Calculated properties

pyrite-type GeN2 (Pa-3); DFT-PBEsol; ν (Hill average): 0.155; polycrystalline P-wave velocity: 9.327 km/s; transverse wave speed c_T in a polycrystalline solid: 5.958 km/s; θ_D from elastic constants: 952.8 K
LuAgSSe (R3̄m), +3% biaxial strain parallel to (112̄0), zero out-of-plane strain; DFT-r2SCAN; mean NN distance: 2.721 Å; shortest Se nearest-neighbour distance: 2.791 Å; longest Se–X distance (X = first-shell neighbor): 3.225 Å
beta-InSe, uniaxially strained by +1% along [11̄00]; PET-OMat-S+D3(BJ) (machine-learned potential); E(ε) − E(0): 0.486 meV/atom; uniaxial tensile stress (negative in compression): 0.520 GPa
Ba4Tl3InBi4 (Cm); r2SCAN+D4 (remark: doubtful); average ε_∞: 14.12; long-wavelength refractive index n_∞ averaged over polarisation directions: 3.757
CsRbZn2I6 (Cm); DFT-PBEsol (remark: doubtful: it relaxed to a cell whose proportions differ from the given one's by over 8%); calculated electronic band gap: 3.0 eV
Co₃Ga₂Al (P4/mmm); PET-OMat-S (machine-learned potential); Hill-averaged shear modulus G_H: 71.77 GPa; polycrystalline Young's modulus (Hill): 189.0 GPa; elastic constant C11: 217.3 GPa; elastic constant C12: 151.1 GPa; elastic constant C13: 147.2 GPa; elastic constant C33: 224.1 GPa
HfSnO₄ (I4̄m2), (110) biaxial strain, ε = +1.6%; M08-SO; calculated smallest direct gap: 7.955 eV
CoPt₃Ni₄ (P4/mmm); EAM (force field); elastic constant C44: 90.34 GPa; ν (Hill average): 0.372; polycrystalline P-wave velocity: 4.211 km/s; transverse wave speed c_T in a polycrystalline solid: 1.903 km/s; θ_D from elastic constants: 277.7 K
CdLa₃O (Pm3̄m), uniaxially strained by +2% along [110], zero transverse strain; DFT-r2SCAN (remark: without LO-TO splitting); highest-frequency Γ mode without LO–TO splitting: 330 cm⁻¹
ZnIn₂GeO₆ (P3̄m1); HSE06+D3(BJ); calculated smallest direct gap: 0.740 eV
MgRhCu₂ (P4/mmm); PET-OMat-S (machine-learned potential); formation energy from the elements: -0.2 eV atom⁻¹
B3N2Sb (P-4m2); DFT-r2SCAN; lowest zone-center optical phonon frequency (negative if imaginary): -178.9 cm⁻¹
Rb4HFBr2 (P2/m); DFT-r2SCAN; average distance from Rb to its 6 nearest neighbors: 3.195 Å
Ti₃ZnAl₃Si₂ (P6̄2m), keeping the Sc₃ZnAl₃Si₂ lattice; DFT-r2SCAN; density of electronic states g(E) within roughly 0.2 eV on either side of the Fermi level: 0.574 states/eV per atom; spin polarisation in the vicinity of the Fermi level: 19.46 %; max. atomic spin moment m_s: 0.367 μB
CsCuTe (P6̄m2); TASK (remark: doubtful); directionally averaged hole effective mass (harmonic mean): 0.315 m_e
ScCoSi (P4/nmm), keeping the LuCoSi lattice; DFT-PBEsol; lowest zone-center optical phonon frequency (negative if imaginary): 162.3 cm⁻¹
InGaAlP3 (C2221); DFT-PBEsol; calculated electronic band gap: 1.5 eV
Ta4Nb2C3 (P31m); DFT-r2SCAN; a-axis length: 5.401 Å; unit-cell edge length c: 4.954 Å; crystallographic density D_x: 12.55 g/cm³; mean NN distance: 2.189 Å
Mg3RhCu2 (P4/mmm); DFT (LDA); formation energy from the elements: -0.2 eV atom⁻¹
Ir₂InPb (P4/mmm); vdW-DF-cx (remark: without LO-TO splitting); highest-frequency Γ mode without LO–TO splitting: 186 cm⁻¹
NaLi₂SbBr₆ (R3̄); DFT-HSE06; calculated smallest direct gap: 3.777 eV; directionally averaged hole effective mass (harmonic mean): 2.913 m_e
NbMoAl10 (P312); revTPSS; formation energy from the elements: -0.2 eV atom⁻¹
MgSiPAs (I2₁2₁2₁); CAM-B3LYP; calculated electronic band gap: 4.6 eV
HfV2O4 (Imma); PBEsol+DMFT; calculated electronic band gap: 2.0 eV
In3AlP2As2 (Amm2), +1% uniaxial strain along [001]; DFT-r2SCAN; volume per atom: 26 A^3/atom
TaNb₂Ga (P4/mmm); MS-PBEl; volume per atom: 17 A^3/atom
Sr₂Ca₂Bi₂S (I4/mmm); DFT (LDA); lowest zone-center optical phonon frequency (negative if imaginary): 50.45 cm⁻¹
AgInS2 (P-4m2); DFT-r2SCAN; lowest zone-center optical phonon frequency (negative if imaginary): 38.95 cm⁻¹; κ_l,avg (300 K): 1.588 W/(m·K); in-plane (⊥ c) lattice thermal conductivity at room temperature: 1.882 W/(m·K); c-axis κ_lat at room temperature: 1.000 W/(m·K); mean phonon thermal conductivity κ_ph at room temperature, excluding phonon-isotope scattering: 1.595 W/(m·K)
Ag2InGaO4 (P-3m1); DFT-r2SCAN; a-axis length: 3.134 Å; unit-cell edge length c: 12.59 Å; crystallographic density D_x: 7.200 g/cm³; mean NN distance: 2.079 Å
NiSe2 (P-3m1); OFR2; calculated electronic band gap: 0.0 eV
monoclinic AlNbO4 (C2/m); EV93; calculated smallest direct gap: 3.913 eV
I₈Br₃Cl (P1); HSE06+D3(BJ); directionally averaged hole effective mass (harmonic mean): 0.881 m_e; alloy formation enthalpy from the C2 parent compounds I₂Br and I₂Cl: 0.613 meV/atom